Calculated properties

TaS5 (P21/m, No. 11), 2D sheet, 2 layers / DFT-r2SCAN (remark: doubtful) / E_vac − EF: 4.91 eV
Ta4CN (C2/m), (010) surface, 9.3 Å film / r2SCAN+D3(BJ) / calculated energy gap: 0.00 eV
SrGd2O4 (Fd-3m, No. 227), Y substitutional on Sr, 1 in 4 / DFT-PBEsol / lattice parameter along the a axis: 9.798 Å / avg. dopant–NN distance (4 neighbors): 2.187 Å / relative change in volume per atom: -1.225 %
(110) Li2MgIn surface (Fm-3m, No. 225), 14.1 Å film / r2SCAN+SOC (remark: doubtful: it includes the strain energy of another functional's geometry) / surface energy per unit area: 0.72 J/m2
Zr2N (P-3m1, No. 164), neutral H interstitial, 27-atom cell, N-rich / DFT-HSE06 (remark: doubtful: it includes the strain energy of another functional's geometry) / E_f: -1.29 eV
SrBiSe2F (P4/nmm, No. 129), 2D sheet, 2 layers / HSE06+D3 / calculated minimum vertical band gap: 0.737 eV
TaW3Mo2N6 (P3m1, No. 156), Cr substitutional on Mo (site 1 of 2), 25% Cr / DFT-HSE06 / D(E) averaged from about 0.4 eV below to about 0.4 eV above EF: 0.472 states/eV per atom / spin polarisation of the electronic states near the Fermi level: 3.67 % / total spin moment ms of the cell: 2.549 μ_B
WSTe (P63mc, No. 186), 2D sheet, 1 layer / DFT-PBEsol / calculated energy gap: 1.29 eV
Cu2ZnSnS4 (I-42m), Co substituting for Cu, 1 in 8 / PBEsol+DMFT / largest screened d-shell local moment in the paramagnetic phase: 1.899 μ_B / largest equal-time local magnetic moment of any d shell: 1.979 μ_B
Ti3MoC4 (C2/m), (010) surface, 4.6 Å film / DFT-PBEsol / D(E) averaged from about 0.2 eV below to about 0.2 eV above EF: 0.538 states/eV per atom
(010) Zr2N2O surface (C2/m, No. 12), 4.3 Å film / DFT-PBEsol / surface energy per unit area: 1.12 J/m2
(100) RuWO5 surface (Pmma, No. 51), 5.8 Å film / DFT-PBEsol / surface energy per unit area: 1.00 J/m2
SrAgTeF (P4/nmm, No. 129) / r2SCAN+SOC / ΔEf: -2.15 eV per atom
BaMg2FeH8 (P-3m1, No. 164) / DFT-HSE06 / calculated minimum vertical band gap: 3.686 eV
AgAl6 (I4/mmm), neutral Al vacancy (site 1 of 3), 35-atom cell / DFT-PBEsol (remark: doubtful) / D(E) averaged from about 0.4 eV below to about 0.4 eV above EF: 0.330 states/eV per atom
InYAl2N4 (P3m1, No. 156), neutral In self-interstitial, under +3% of biaxial strain in the (0001) plane (on the ordered crystal's own axes), 32-atom cell / DFT-HSE06 (remark: doubtful) / total spin moment ms of the cell: 0.500 μ_B / highest spin moment of any atom: 0.095 μ_B